DFT results

compound & symmetry & method & remark & E_form [eV atom⁻¹] & experiment \\
\hline
Sr2GaO4 & I4/mmm & LDA & - & -2.62 & - \\
dizinc titanate & #227 & PBEsol & - & -2.15 & formation enthalpy -1652.1 kJ/mol (spinel, 298.15 K) \\
MgVO3 & #63 & rSCAN & doubtful: it includes the strain energy of another functional's geometry & -2.87 & - \\
Ni3Co4Ge2 & #164 & r²SCAN & doubtful & -0.04 & - \\
TaTiHf2Nb2Si4 & #10 & LDA & doubtful: it includes the strain energy of another functional's geometry & -0.80 & - \\
RuTi2 & #139 & r²SCAN & - & -0.57 & - \\
Mo2ReS5Te & #8 & r²SCAN-L & doubtful: it includes the strain energy of another functional's geometry & -0.67 & - \\
Co3Ag2Cu & #12 & PBEsol & - & 0.29 & - \\